| formula | symmetry | system | functional | result |
|---|---|---|---|---|
| Co2PI | P-6m2, No. 187 | under 15 GPa pressure | revTPSS | density of states within about 0.2 eV of the Fermi level 0.655 states/eV per atom; mean Fermi velocity 3.429 10⁵ m/s |
| TiGaSb | Fdd2, No. 43 | ε_biax = +0.8% in the (010) plane | LDA | density of states within about 0.2 eV of the Fermi level 0.371 states/eV per atom; energy relative to the unstrained cell 1.306 meV/atom; mean in-plane stress, positive in tension 1.565 GPa |
| Ta2W2MoN5 | C2, No. 5 | under 6 GPa pressure | GGA-PBEsol | density of states within about 0.2 eV of the Fermi level 0.397 states/eV per atom |
| KLaCd2O4 | P4/mmm, No. 123 | - | PBE+D3 | density of states within about 0.2 eV of the Fermi level 0.089 states/eV per atom |